Calculated properties

r2SCAN run on (411)-oriented Pt8Hf surface (space group I4/mmm) finished: work function = 5.2 eV